formula, symmetry, case, theory, remark, result
monoclinic NbTlO₄, No. 13, -, PBE0, -, E_f -1.9 eV/atom
Ta2Os, I4/mmm, -, r2SCAN meta-GGA, -, bulk modulus K 274 GPa
orthorhombic Rh₂Ca₂Li, No. 71, "neutral V_Ca, Ca-rich", r2SCAN meta-GGA, -, defect formation energy 2.2 eV
monoclinic MnMg₅O₆(101̄) slab, No. 12, -, r2SCAN+U, -, surface energy σ 1.0 J/m²
orthorhombic AlGaZn₄As₂Se₄, No. 21, -, r2SCAN meta-GGA, -, volume per atom 23 A^3/atom
monoclinic Pt₃Ba₂O₈, No. 12, -, HSE06 hybrid DFT, -, theoretical minimum direct band gap 2.60 eV
beta-GaTe, -, -, "the study of doping limits (r2SCAN+rVV10, against HSE06's band edges)", -, p-type Fermi-level pinning energy above the valence-band maximum -1.08 eV
trigonal Mg₁₀C₉N₁₈BrCl, No. 156, -, r2SCAN+rVV10, -, E_f -0.9 eV/atom
SrReO4, Cmcm, -, r2SCAN meta-GGA, -, E_f -2.3 eV/atom
SiNCl, Pca21, -, r2SCAN+rVV10, -, net magnetic moment μ 0.0 Bohr magnetons per atom
orthorhombic CuHf(111) slab, No. 63, -, r2SCAN meta-GGA, -, work function 4.2 eV
monoclinic Nb₅RbO₁₃, No. 13, -, r2SCAN meta-GGA, with most of the surface rearranged, equilibrium crystal shape (ECS) elongation 1.16; flatness of the Wulff construction 1.63; dominant facet family's share of the equilibrium crystal shape (ECS) area 35 %; Wulff-averaged surface energy 0.67 J/m²; formation energy of a 5-nanometer particle -2.776 eV/atom; sphericity of the equilibrium crystal shape 0.88
trigonal GaCsH₃, No. 164, -, r2SCAN meta-GGA, -, volume per atom 22 A^3/atom
rhombohedral Sr₃BaTe₂Se₂, No. 166, -, r2SCAN meta-GGA, -, ρ_calc 4.73 g cm⁻³; E_hull (compound itself excluded from the hull) 28 meV atom⁻¹; cohesive energy 4.33 eV/atom
trigonal Re₂AuPdN₄, No. 164, -, r2SCAN meta-GGA, -, shear modulus μ 125 GPa; Young's modulus 327 GPa
BaZr4Tc3Bi, P4/nmm, -, GGA-PBEsol, -, shear modulus μ 35 GPa; Young's modulus 89 GPa
BiCuPtS3, P212121, -, HSE06 hybrid DFT, -, theoretical band gap Eg 1.4 eV
rhombohedral Y₂Ba₃O₆, No. 167, -, HSE06 hybrid DFT, -, theoretical band gap Eg 5.0 eV
tetragonal AlZnCu₂Si₃AsP₈, No. 81, -, r2SCAN meta-GGA, -, theoretical band gap Eg 0.6 eV
monoclinic Ga₃FeO₆(100) slab, No. 11, slab: large, the study of adsorption in HSE06 (starting from r2SCAN's structures), -, E_ads of OOH (HSE06) 4.53 eV; E_ads of H₂O (HSE06) -0.50 eV; HSE06 adsorption energy difference (OOH minus H₂O) 5.03 eV
rhombohedral PbSr₆GeO₂(101̄4) slab, No. 155, -, r2SCAN meta-GGA, "on (10−14), with the saddle 0.57 eV below the gas", r2SCAN E_act for surface dissociation of NH₃ (gas-phase initial state) 0.00 eV
orthorhombic Ta₂MnCu₃Rb₆Se₄S₈, No. 70, neutral V_Cu, r2SCAN meta-GGA, -, total magnetic moment change ΔM upon vacancy formation 1 μ_B
Ir2B, P21/m, (001) surface, r2SCAN meta-GGA, -, surface energy σ 2.5 J/m²
triclinic SnAl₂CuSiAs₅, No. 1, -, r2SCAN meta-GGA, -, net magnetic moment μ 0.0 Bohr magnetons per atom